HSE gives a H substitutional on O in α-Al2O3 in R-3c, no. 167 (charge state -2, 1 unpaired electron, off-center H, resembling a vacancy-interstitial pair) a distance from H to O (the 2nd nearest O among the neighbors of H and of its starting site) of 2.16 Å, a stretching force constant between H and O (the 2nd nearest O among the neighbors of H and of its starting site) of 3.4 eV/Å², a distance from H to O (the 3rd nearest O among the neighbors of H and of its starting site) of 2.34 Å, a stretching force constant between H and O (the 3rd nearest O among the neighbors of H and of its starting site) of 1.7 eV/Å², a distance from H to Al (the 3rd nearest Al among the neighbors of H and of its starting site) of 2.49 Å and a stretching force constant between H and Al (the 3rd nearest Al among the neighbors of H and of its starting site) of 0.2 eV/Å². ωB97M-V/SMD//B3LYP-D4 gives F⁻ attack on a Ti(OH)3-OTi(OH)3 cluster representing TiO2 with Ti–O bond rupture in aqueous medium (pathway other than the lowest located, new ligand first coordinates at the metal center, 2 additional waters treated explicitly, 1 molar etchant) (remark: this method missed its lab check; the metal has fewer neighbors than in many solids, so may react far more easily than its film; the metal may hold too few waters; ωB97M-V's barriers on metals are below measured ones; forms with a further bridge, which can be much lower, were left out) a Gibbs energy barrier at 25 °C (largest rise from the reactants or any minimum reached first) of 52.6 kJ/mol.